First-principles data

Nb incorporated on the Hf sublattice (6-fold site) in hafnium silicide Hf3Si2 (space group P4/mbm, #127) (2.78% Nb) was studied in HISS, where its average DOS within approximately ±0.4 eV of the Fermi level equals 0.446 states/eV per atom.
As incorporated on the Ni sublattice (site 2 of 3) in barium nickel oxide Ba6Ni5O15 (space group R32, #155) (1 in 5) was studied in HSEsol, where its calculated ε(lowest unoccupied) − ε(highest occupied) equals 1.654 eV, its net μ_spin per cell equals 3 μB and its max. atomic spin moment m_s equals 1.668 μB.
Within PET-OMat-S+D3(BJ) (machine-learned potential), P incorporated on the S sublattice (site 4 of 6) in ZrSn4S6Se4 (space group P3m1, #156) (1 in 18) is found to have a substitution energy E_sub of 1.94 eV.
Within HSE06 hybrid DFT, the silver mercury gallium telluride AgHg2GaTe4 (space group I-42m, #121) is found to have a calculated max. energy gap near E_F of 0.550 eV and a calculated ε(lowest unoccupied) − ε(highest occupied) of 0.550 eV.
Neutral antisite Te on the Pb sublattice (site 1 of 5) in ordered PbSe0.75Te0.25 (space group C2/m, #12) (32-atom cell, from the pure elements) was studied in MACE-MPA-0 (machine-learned potential), where its formation energy E_f equals 1.73 eV.
Within AM05, PtPdSi (space group Pnma) is found to have an average DOS within approximately ±0.4 eV of the Fermi level of 0.191 states/eV per atom.
Within SevenNet-0 (machine-learned potential), the barium strontium magnesium oxide Ba2SrMg3O6 (space group C2, #5) is found to have an enthalpy of formation of -2.61 eV/atom.
Within optB86b-vdW, Hf incorporated on the Sc sublattice (next to 12 Co, 1 Sc and 3 Zr) in intermetallic Sc3ZrCo8 (space group R3m, #160) (1 in 9) (remark: doubtful: it includes the strain energy of another functional's geometry) is found to have a substitution energy E_sub of -0.05 eV.